| Compound | Symmetry | System | Functional | CQ(¹⁴N) [MHz] | Atomic spin population (Voronoi partitioning) [electrons] |
|---|---|---|---|---|---|
| wurtzite AlN | P63mc | Ta on Al's site, charge 0, spin 1, about C3v symmetry, nucleus: N with 4 Al at 1.92 to 1.97 Å and 1 Ta at 2.65 Å, 2.65 Å from the atom with the most spin | r2SCAN on HSE06 geometries | 0.99 | 0.044 |